Calculated properties

SevenNet-l3i5 (machine-learned potential) predicts that Zr2NTe (space group #25) has a formation energy of -0.88 eV/atom.

RPBE predicts that Hg3SSeTe (space group P3m1) has a formation energy of -0.07 eV/atom.